Simulation summary

formula, space group, theory, "height above the crystal of the lowest other structure that a search finds, as a learned potential, and not DFT, relaxes both [meV per atom]"
AuGa2Mg6, "P-62m, no. 189", a learned potential, -3
F6Li3Y, "R3, no. 146", a learned potential, -43
H2LiO4P, "Fdd2, no. 43", a learned potential, -72